DFT results

Formula  System  Functional  Remark  Nearest-neighbour Al_ads–Ir_surf distance [Å]  Shortest Al(adsorbate)–Al(surface) bond length [Å]  Nearest-neighbour H_ads–Al_surf distance [Å]  Al–C bond length in the adsorbate [Å]  C–H bond length in the adsorbate [Å]  Al–H bond length in the adsorbate [Å]
AlH(CH3)_ad on the IrAl(110) facet terminated by both Al and Ir in the presence of 3.9 preadsorbed aluminum atoms per nm²  A = 1.02 nm²  rev-vdW-DF2  an adsorbed state may be short-lived  2.58  2.62  1.83  1.98  1.10  1.73